First-principles data

Within DFT (r2SCAN), the (001) surface of Nd5Ni2Sb (space group I4/mcm) (no spin) is found to have a surface formation energy of 0.8 J/m2. zirconium iron silicide (ZrFeSi) (space group Pnma, no. 62) (NSP calculation) was studied in DFT (r2SCAN), where its calculated band-gap energy equals 0.0 eV. beta-SnS (space group Cmcm) was studied in HSE06+D3, where its calculated band-gap energy equals 0.3 eV. When SnS (orthorhombic, Pnma) is measured, the band gap is 1.1 eV (approximate). CuC6N5H4 (space group P-1, no. 2) was studied in r²SCAN+rVV10, where its magnetization M equals 0.0 Bohr magnetons per atom. Bi8ZrAs7S24 (space group P1) was studied in r²SCAN+rVV10, where its formation energy from the elements equals -0.4 eV per atom. spinel ZnIn2O4 (space group Fd-3m) (ion: Cu, by: interstitial, directions: 1) was studied in a learned potential (on structures that it relaxed and DFT didn't), where its MLIP migration barrier of interstitial Cu along the lowest-energy path equals 0.30 eV. Within r²SCAN+rVV10, magnesium acetylide (MgC2) (space group P4_2/mnm, no. 136) is found to have a density of 2.12 g cm⁻³, an energy above the convex hull of competing phases of 313 meV atom⁻¹ and an energy of cohesion of 5.43 eV per atom. As measured, MgC2 (P42/mnm) has a density of 2.07 g/cm³ (tetragonal). The (100) facet of Ag2CdSiTe3Se (space group P1, no. 1) was studied in DFT (r2SCAN), where its surface formation energy equals 0.3 J/m2. Within DFT (r2SCAN), scandium molybdenum boride (ScMoB4) (space group Immm, no. 71) is found to have a magnetization M of 0.0 Bohr magnetons per atom. Within RPBE, Ta5W3 (space group P4/mmm) (remark: −2.00 eV on another face) is found to have a DFT (RPBE) adsorption energy for N* of -2.55 eV. Within r²SCAN+rVV10, lithium scandium bromide (Li3ScBr6) (space group C2, no. 5) is found to have a formation energy from the elements of -1.8 eV per atom. BiAl7Ge8O28 (space group P1, no. 1) was studied in an optimally tuned hybrid with spin-orbit coupling, where its calculated band-gap energy equals 6.5 eV. MgZr36C24 (space group R-3) (no spin) was studied in DFT (r2SCAN), where its formation energy from the elements equals -0.8 eV per atom. Zr9O2N4 (space group C2/m, no. 12) was studied in DFT-PBEsol, where its volume per atom equals 14 Å³ per atom. Cu2MgSiSeS3 (space group Cm, no. 8) was studied in DFT (r2SCAN), where its elastic shear modulus equals 31 GPa and its Young's modulus equals 81 GPa. The (10-10) surface of Zr5Pb3 (space group P63/mcm) was studied in DFT (r2SCAN), where its surface formation energy equals 1.4 J/m2.